First-principles data

| Formula | Symmetry | Case | Theory | Remark | Conduction-band effective mass [m_0] |
|---|---|---|---|---|---|
| Pb6STeSe4 | Cm, No. 8 | - | r2SCAN | doubtful | 0.16 |
| GeAs2Te4 | R-3m | sheet, 2 layers | TASK | - | 0.06 |
| orthorhombic potassium lithium silver iodide KLi<sub>2</sub>AgI<sub>4</sub> | Aem2, no. 39 | - | HISS | - | 0.37 |
| monoclinic hafnium zirconium tin sulfide Hf<sub>2</sub>ZrSnS<sub>8</sub> | C2/m, no. 12 | 2D form, 2 layers thick | BEEF-vdW | - | 0.39 |
| tetragonal Ca<sub>4</sub>Rb<sub>2</sub>KCsAs<sub>4</sub> | I4mm, no. 107 | - | PBEsol+D3(BJ) | - | 0.24 |
| triclinic Sn<sub>4</sub>Zn<sub>4</sub>AsP<sub>5</sub>Sb<sub>2</sub> | P1, no. 1 | - | r2SCAN | - | 0.06 |
| W3Mo2S6Se4 | Cm | sheet, 2 layers | rVV10 | doubtful | 0.46 |
| MgCuP | P63mc | - | rev-vdW-DF2 | doubtful | 0.33 |